{"compound": "Ag4Hg2Sn2SeS3Te4", "space_group": "Cm", "system": "at 2 GPa", "method": "PBE0", "calculated band gap [eV]": 1.44}
{"compound": "strontium trisulfide (SrS3)", "space_group": "Aea2", "system": "biaxially strained by +1.2% in the (001) plane", "method": "GLLB-SC", "calculated band gap [eV]": 2.32}
{"compound": "rock-salt YN", "space_group": "Fm-3m", "system": "+1% uniaxial strain along [001]", "method": "HSE06", "calculated band gap [eV]": 1.07, "measured": "unstrained YN (Fm-3m): band gap = 1.5 eV"}
{"compound": "MgCd2Zn4Te7 (magnesium cadmium zinc telluride)", "space_group": "R3m", "method": "PBEsol", "calculated band gap [eV]": 0.83}
{"compound": "Ti5Pb3 intermetallic", "space_group": "P63/mcm", "system": "-1.2% uniaxial strain parallel to [0001]", "method": "mBEEF", "calculated band gap [eV]": 0.00}
{"compound": "Ca2ZnNSb", "space_group": "P21/m", "system": "in the Sr2ZnNSb lattice", "method": "N12-SX", "calculated band gap [eV]": 0.92}
{"compound": "DyRbSe2 (dysprosium rubidium selenide)", "space_group": "R-3m", "method": "AM05+U", "remark": "doubtful: the run may have ended in a false, metastable or unconverged electronic or spin state", "calculated band gap [eV]": 0.00}
{"compound": "Hf6NiAs2", "space_group": "P-62m", "system": "on the lattice of Ti6NiAs2", "method": "PBEsol+DMFT", "calculated band gap [eV]": 0.00}
{"compound": "hexagonal Sb2Te", "space_group": "P-3m1", "system": "+4.5% shear strain between [11-20] and [1-100]", "method": "LDA", "calculated band gap [eV]": 0.00}
{"compound": "molybdic oxide (MoO3)", "space_group": "Cmcm", "system": "-1% uniaxial strain parallel to [100]", "method": "GW (G₀W₀@r2SCAN)", "calculated band gap [eV]": 0.67, "measured": "unstrained MoO3 (α): band gap = 3.0 eV (approximate, reported values vary from 2.7 to 3.2 eV)"}
{"compound": "SrAuO2 (strontium gold oxide)", "space_group": "C2/m", "system": "-1% uniaxial strain parallel to [010]", "method": "WC", "calculated band gap [eV]": 1.28}
{"compound": "Pd2B (palladium boride)", "space_group": "Pnnm", "system": "-2.4% uniaxial strain parallel to [010]", "method": "HSE06", "calculated band gap [eV]": 0.00}
{"compound": "BaTl2MoWO8", "space_group": "R3m", "method": "r2SCAN50", "calculated band gap [eV]": 7.67}
{"compound": "CaNiOS", "space_group": "Cmc21", "method": "LDA", "calculated band gap [eV]": 0.00}
{"compound": "Cs2AgCuBr6 (cesium silver copper bromide)", "space_group": "I4/mmm", "system": "biaxially strained by +3% in the (001) plane", "method": "vdW-DF-cx", "calculated band gap [eV]": 0.00}
{"compound": "Ca2H3Br", "space_group": "P-3m1", "system": "-0.8% uniaxial strain along [0001]", "method": "DSH", "calculated band gap [eV]": 3.27}
{"compound": "LaRu3Ni2 intermetallic", "space_group": "P6/mmm", "method": "HSE06", "calculated band gap [eV]": 0.00}
{"compound": "Rb3K2CuAsP", "space_group": "R-3m", "system": "R-3m-ordered, unlike-pair fraction 100%", "method": "PBEsol", "calculated band gap [eV]": 0.81}
{"compound": "K2NaHfOF5", "space_group": "I4mm", "method": "WC", "calculated band gap [eV]": 4.78}
{"compound": "bismuth selenoiodide (BiSeI)", "space_group": "P21/m", "system": "biaxially strained by -1% in the (100) plane", "method": "HSE06+D3(BJ)", "calculated band gap [eV]": 1.96, "measured": "unstrained BiSeI (Pnma): optical gap = 1.3 eV (light polarised E parallel to c)"}
{"compound": "ZrTiMoN3 (zirconium titanium molybdenum nitride)", "space_group": "I4mm", "method": "r²SCAN", "calculated band gap [eV]": 0.00}
{"compound": "BaSrIn4O8", "space_group": "Pm", "system": "at 12 GPa", "method": "HSE06", "calculated band gap [eV]": 3.95}
{"compound": "CdIn2GeAs4", "space_group": "I-42m", "method": "WC", "calculated band gap [eV]": 0.00}
{"compound": "Hf3Ti3CoSeS", "space_group": "P-6", "system": "+1.6% biaxial strain in the (0001) plane", "method": "WC", "calculated band gap [eV]": 0.00}
{"compound": "lithium cyanide (LiCN)", "space_group": "Pnma", "system": "[001], [010] shear strain component = +2.4%", "method": "HSE06", "calculated band gap [eV]": 7.40}
{"compound": "fcc tungsten", "method": "PBEsol", "calculated band gap [eV]": 0.00, "measured": "W (Im-3m): band gap = 0 eV (a metal, no gap)"}
{"compound": "Co2AgAl", "space_group": "P4/mmm", "system": "on the lattice of Co2CuAl", "method": "HSE06", "remark": "doubtful: it relaxed to a cell whose proportions differ from the given one's by over 8%", "calculated band gap [eV]": 0.00}
{"compound": "Heusler TiFe2Ga", "system": "biaxially strained by +1.5% in the (001) plane, cell otherwise fixed", "method": "PBEsol", "calculated band gap [eV]": 0.00}
{"compound": "ordered Ga0.4Al0.6P0.2As0.8", "space_group": "Imm2", "method": "r2SCAN+rVV10", "calculated band gap [eV]": 1.64}
{"compound": "ordered Ga0.2Al0.8P0.4As0.6", "space_group": "I-4m2", "method": "DSH", "calculated band gap [eV]": 2.35}
{"compound": "Ta2Zn intermetallic", "space_group": "Fmmm", "method": "OFR2", "calculated band gap [eV]": 0.00}
{"compound": "diamond cubic tin", "system": "[001], [110] shear strain component = +4.5%", "method": "HSE06", "calculated band gap [eV]": 0.00, "measured": "unstrained Sn (α, Fd-3m): band gap = 0.0 eV (0 K)"}